Within HSE, Ti5Co2 (C2/c) (at 10 GPa) is found to have a calculated energy band gap of 0.00 eV.
pyrochlore calcium pyrotantalate was studied in DD-RSH-CAM, where its calculated energy band gap equals 4.56 eV.